Calculated properties

## BST50 (BaSrTi₂O₆) (space group #225), -3% uniaxial strain along [111]
CHGNet 0.3.0 (machine-learned potential) results
strain energy: 8.342 meV atom⁻¹
tension-positive uniaxial stress: -7.215 GPa

## NaCl-type lanthanum arsenide, +0.5% uniaxial strain along [110]
DFT (PBEsol) results
strain energy: 0.182 meV atom⁻¹
tension-positive uniaxial stress: 0.433 GPa

## AlInSc₂N₄ (space group #12), +0.8% uniaxial strain along [100]
DFT (PBE) results
strain energy: 0.705 meV atom⁻¹
tension-positive uniaxial stress: 2.700 GPa

## Hg₃AsSe₄I, 2D sheet, +0.5% biaxial strain in its plane
DFT-LDA results
strain energy: 0.284 meV atom⁻¹
mean in-plane 2D stress (positive = tensile): 0.150 N/m

## AlGa₂InSe₆ (space group #146), -0.8% biaxial strain in the (0001) plane
DFT (PBEsol) results
strain energy: 1.379 meV atom⁻¹
mean in-plane normal stress in the tension-positive convention: -1.243 GPa

## layered alpha-lithium aluminate, +1% uniaxial strain along [0001]
PET-OMat-S (machine-learned potential) results
strain energy: 0.612 meV atom⁻¹
tension-positive uniaxial stress: 2.413 GPa

## Ni₆Co₃FeMn₂ (space group #25), +1.6% biaxial strain in the (001) plane, other dimensions held
MEAM (force field) results
strain energy: 7.112 meV atom⁻¹
mean in-plane normal stress in the tension-positive convention: 6.075 GPa

## Ga₂TeSe (space group #156), +1.6% biaxial strain in the (0001) plane
PBE+D3(BJ) results
strain energy: 3.479 meV atom⁻¹
mean in-plane normal stress in the tension-positive convention: 1.354 GPa